We ran ωB97M-V//ωB97X-D3(BJ) on gaseous ZrCp(NH2) (name: amido(cyclopentadienyl)zirconium) and found that its change in the cation's energy on relaxing from the neutral's geometry is -0.05 eV.
When gaseous RhF5 (name: rhodium pentafluoride) is calculated with ωB97M-V//ωB97X-D3(BJ), the change in the cation's energy on relaxing from the neutral's geometry is -0.23 eV and the change in the anion's energy on relaxing from the neutral's geometry is -0.50 eV.
We ran ωB97M-V//ωB97X-D3(BJ) on gaseous SiMe2Cl2 (name: dichlorodimethylsilane) and found that its change in the cation's energy on relaxing from the neutral's geometry is -0.55 eV.
We ran ωB97M-V//ωB97X-D3(BJ) on gaseous PN (name: phosphorus mononitride) and found that its change in the cation's energy on relaxing from the neutral's geometry is 0.00 eV and its change in the anion's energy on relaxing from the neutral's geometry is -0.08 eV.
When gaseous ReO3Cl (name: chlorotrioxorhenium) is calculated with ωB97M-V//ωB97X-D3(BJ), the change in the cation's energy on relaxing from the neutral's geometry is -0.34 eV and the change in the anion's energy on relaxing from the neutral's geometry is -0.51 eV.
When gaseous VF (name: vanadium monofluoride) is calculated with ωB97M-V//ωB97X-D3(BJ), the change in the cation's energy on relaxing from the neutral's geometry is -0.06 eV and the change in the anion's energy on relaxing from the neutral's geometry is -0.02 eV.
We ran ωB97M-V//ωB97X-D3(BJ) on gaseous RhCp(CO)(SMe2) (name: carbonyl(cyclopentadienyl)(dimethyl sulfide)rhodium) and found that its change in the cation's energy on relaxing from the neutral's geometry is -0.35 eV.
When gaseous Nb(NEt2)2 (name: bis(diethylamido)niobium) is calculated with ωB97M-V//ωB97X-D3(BJ), the change in the cation's energy on relaxing from the neutral's geometry (the cation is rearranged) is -0.50 eV and the change in the anion's energy on relaxing from the neutral's geometry is -0.03 eV.
When gaseous InH3(NH3) (name: amminetrihydridoindium) is calculated with ωB97M-V//ωB97X-D3(BJ), the change in the cation's energy on relaxing from the neutral's geometry (the cation is in loosely held pieces) is -1.88 eV.
When gaseous TaF5(CO) (name: carbonylpentafluorotantalum) is calculated with ωB97M-V//ωB97X-D3(BJ), the change in the cation's energy on relaxing from the neutral's geometry (the cation is rearranged) is -2.88 eV and the change in the anion's energy on relaxing from the neutral's geometry is -1.32 eV.
When gaseous PtS (name: platinum monosulfide) is calculated with ωB97M-V//ωB97X-D3(BJ), the change in the cation's energy on relaxing from the neutral's geometry is -0.01 eV and the change in the anion's energy on relaxing from the neutral's geometry is -0.03 eV.
When gaseous Zr(iPr)(OMe)3 (name: isopropyltrimethoxozirconium) is calculated with ωB97M-V//ωB97X-D3(BJ), the change in the cation's energy on relaxing from the neutral's geometry is -0.81 eV.